## polar orthorhombic (Pca21) ZrO2 with Ga on 3.12% of the cation sites and Nb on 3.12% of the cation sites, fully relaxed, single Zr30GaNbO64 SQS
HSE results
remark: not checked against measurements
direction-averaged optical permittivity: 4.70

## α-alumina (R-3c, #167), Cu atom occupying an Al lattice site (CuAl), charge -1, spin 1/2, about C1 symmetry, nucleus: O with 3 Al at 1.81 to 1.91 Å and 1 Cu at 1.98 Å, 1.98 Å from the atom with the most spin, mean of 2 alike
DD-PBE0 on HSE06 geometries results
a_iso(¹⁷O): -11.8 MHz
¹⁷O dipolar hyperfine coupling T (A∥ = a_iso + 2T): -4.26 MHz
nuclear quadrupole coupling constant of ¹⁷O: 2.17 MHz
net spin within the atom's Voronoi cell: 0.016 electrons

## neutral Al atom interacting with a neutral Ir atom in vacuum, lowest state found, referenced to the free atoms
scalar-relativistic CCSD(T) results
remark: not checked against measurements; lacks spin-orbit coupling, which matters here
interaction energy at a separation of 0.9 Å: 181.6 eV
interaction energy at a separation of 1 Å: 113.7 eV
interaction energy at a separation of 1.1 Å: 71.39 eV
interaction energy at a separation of 1.2 Å: 44.43 eV
interaction energy at a separation of 1.3 Å: 27.30 eV
interaction energy at a separation of 1.4 Å: 16.24 eV

## the reaction Ru(Me-amd)(CO)2* → Ru(CO)2* + Me-amd* on Ru/Si-terminated CsCl-type RuSi(110), Me-amd: N,N'-dimethylacetamidinate
optB88-vdW//rev-vdW-DF2 results
remark: this method puts whole depositions too far uphill
ΔE_rxn (species adsorbed separately): 0.18 eV

## gas-phase dissociation TaCl5(thf)⁻ → TaCl5⁻ + THF, thf: tetrahydrofuran
ωB97M-V//ωB97X-D3(BJ) results
remark: not checked against measurements
ΔE_diss(0 K): 0.79 eV

## the gas-phase dissociative ionization e⁻ + Ti(NMe2)(OH)3 → Ti(NMe2)(OH)2 + OH⁺ + 2 e⁻
ωB97M-V//ωB97X-D3(BJ) results
remark: not checked against measurements
thermochemical threshold at 0 K: 17.41 eV

## amorphous In-Zn mixed oxide with a molar In-to-Zn ratio of 5:1, O atom (bonded to 3 In; 3.46 Å from the defect) at interstitial H (charge +1; as a hydroxyl; nearest metals In at 2.5 Å, In at 2.6 Å, In at 2.7 Å, In at 2.9 Å and In at 3.0 Å)
LAK on r²SCAN geometries results
remark: such values missed their lab check; a learned potential made the glass
NQCC C_Q for ¹⁷O: 4.47 MHz

## pristine NiAl(110), O atom (bonded to 2 H, and to Al of the surface) of intact adsorbed H2O, at a coverage of 1.08/nm²
PBEsol ΔSCF on r²SCAN+rVV10 geometries results
remark: not checked against measurements
ΔEB(O 1s) relative to O bound to 2 H in H2O(g), with the adsorbate-free work function φ added to the Fermi-referenced EB: -1.00 eV